First-principles data

Calculations on zinc-blende ZnSe [F-43m] (+2% biaxial strain in the (001) plane, other dimensions held) with MACE-MPA-0 (machine-learned potential) yield an E(ε) − E(0) of 7.017 meV/atom and an average in-plane normal stress (+ tensile, − compressive) of 2.251 GPa. Calculations on SrHgO2 [No. 166] (-1.5% biaxial strain in the (0001) plane) with r2SCAN meta-GGA yield an E(ε) − E(0) of 2.914 meV/atom and an average in-plane normal stress (+ tensile, − compressive) of -1.353 GPa. Calculations on delafossite CuAlO2 [R-3m] (+1% biaxial strain in the (0001) plane) with PET-OMAD-S (machine-learned potential) yield an E(ε) − E(0) of 2.043 meV/atom and an average in-plane normal stress (+ tensile, − compressive) of 3.253 GPa. Calculations on SiC [No. 156] (+1.5% biaxial strain in the (0001) plane) with PBE+D3(BJ) yield an E(ε) − E(0) of 8.129 meV/atom and an average in-plane normal stress (+ tensile, − compressive) of 7.908 GPa. With Tersoff (force field), we obtain for GaAs (-0.5% uniaxial strain along [110]) an E(ε) − E(0) of 0.177 meV/atom and a stress along the uniaxial loading direction (positive for tension) of -0.503 GPa. With DFT (PBE), we obtain for ScInN2 [No. 123] (+1.8% shear strain between [001] and [110]) an E(ε) − E(0) of 1.611 meV/atom and a shear stress of 2.292 GPa. Calculations on Ge2Si [I41/amd] (+3% biaxial strain in the (001) plane, other dimensions held) with GFN1-xTB (tight binding) yield an E(ε) − E(0) of 19.85 meV/atom and an average in-plane normal stress (+ tensile, − compressive) of 4.105 GPa. Calculations on Al2AsSb [P-4m2] (-1% biaxial strain in the (001) plane) with rSCAN yield an E(ε) − E(0) of 1.716 meV/atom and an average in-plane normal stress (+ tensile, − compressive) of -1.056 GPa. With PET-MAD-S 1.6 (machine-learned potential), we obtain for anduoite (RuAs2) (-1% biaxial strain in the (001) plane) an E(ε) − E(0) of 4.273 meV/atom and an average in-plane normal stress (+ tensile, − compressive) of -4.148 GPa. Calculations on alpha-Ti (-2.4% biaxial strain in the (0001) plane, other dimensions held) with GFN1-xTB (tight binding) yield an E(ε) − E(0) of 24.23 meV/atom and an average in-plane normal stress (+ tensile, − compressive) of -9.903 GPa. Calculations on AlBAs2 [No. 115] (+2% biaxial strain in the (001) plane) with PET-OMAD-S (machine-learned potential) yield an E(ε) − E(0) of 6.693 meV/atom and an average in-plane normal stress (+ tensile, − compressive) of 2.885 GPa. Calculations on B2NP [I-42d] (+1.5% biaxial strain in the (110) plane) with GFN1-xTB (tight binding) yield an E(ε) − E(0) of 7.052 meV/atom and an average in-plane normal stress (+ tensile, − compressive) of 8.462 GPa. Calculations on GaAlN2 [P3m1] (+3% biaxial strain in the (0001) plane, other dimensions held) with rSCAN yield an E(ε) − E(0) of 30.14 meV/atom and an average in-plane normal stress (+ tensile, − compressive) of 14.13 GPa. With PET-OMat-S (machine-learned potential), we obtain for Pd (+2.4% uniaxial strain along [001], other dimensions held) an E(ε) − E(0) of 4.698 meV/atom and a stress along the uniaxial loading direction (positive for tension) of 3.961 GPa. With GFN1-xTB (tight binding), we obtain for BeTe [F-43m] (-1.6% biaxial strain in the (001) plane) an E(ε) − E(0) of 5.349 meV/atom and an average in-plane normal stress (+ tensile, − compressive) of -2.551 GPa. Calculations on InAlO3 [No. 160] (-2.4% biaxial strain in the (0001) plane) with MACE-MPA-0 (machine-learned potential) yield an E(ε) − E(0) of 14.19 meV/atom and an average in-plane normal stress (+ tensile, − compressive) of -8.783 GPa.